{"compound": "sodium yttrium sulfide", "space_group": "R-3m, #166", "system": "(11-20) surface, 9.8-Å-thick slab", "method": "PBEsol", "specific surface energy [J m-2]": 0.93}
{"compound": "CuRu3", "space_group": "Pm-3m", "system": "(111) surface, 8.6 Å film", "method": "r2SCAN", "remark": "doubtful: it includes the strain energy of another functional's geometry", "specific surface energy [J m-2]": 2.03}
{"compound": "V2RhCoGe2", "space_group": "Pmn21, #31", "system": "(100) surface, 7.4-Å-thick slab", "method": "r2SCAN", "specific surface energy [J m-2]": 2.04}
{"compound": "YSc2InN4", "space_group": "I-4m2, #119", "system": "(100) surface, 6.9-Å-thick slab", "method": "PW91", "remark": "doubtful: it includes the strain energy of another functional's geometry", "specific surface energy [J m-2]": 0.97}